Calculated properties

Q: What does r²SCAN+rVV10 give for SnHgAg2S4 in I-42m?
A: The bulk modulus is 61 GPa.

Task: estimate the r2SCAN result for In2ZrMg in P4/mmm.
Answer: bulk modulus 69 GPa

Q: What does r2SCAN give for BaB2O3F2 in P31m?
A: The bulk modulus is 94 GPa.

Task: estimate the r2SCAN result for B2 RuV in Pm-3m.
Answer: bulk modulus 250 GPa

Q: What does PBE give for CeNi2 in Fd-3m?
A: The bulk modulus is 121 GPa.

Q: What does r2SCAN give for RuCr2Ge in F-43m?
A: The bulk modulus is 163 GPa.

Task: estimate the r2SCAN result for Bi5ScPr3 in P6_3/mcm.
Answer: bulk modulus 57 GPa

Q: What does r²SCAN+rVV10 give for Bi2Au3K3 in R-3m?
A: The bulk modulus is 24 GPa.

Task: estimate the r2SCAN result for SnTiSb in Fddd.
Answer: bulk modulus 91 GPa

Q: What does PBE give for V2Ta in P6_3/mmc?
A: The bulk modulus is 199 GPa.
Experimentally, V2Ta (C15, Fd-3m) has a bulk modulus of 194 GPa (298 K).

Q: What does r²SCAN+rVV10 give for CrMn3RbO8 in P2/m?
A: The bulk modulus is 60 GPa.

Q: What does r2SCAN give for Pd6GeSi2 in P-62m?
A: The bulk modulus is 180 GPa.